- Nb4N3 in No. 139, O bound to the Nb vacancy, the lowest of the inequivalent Nb sites, O next to 5 Nb, host N displaced off the lattice sites: DFT (r2SCAN) shortest oxygen-niobium distance 2.24 angstrom, O–vacancy distance (vacancy on the nearest ideal N site) 0.12 angstrom, distance from O to the nearest Nb vacancy 2.4 angstrom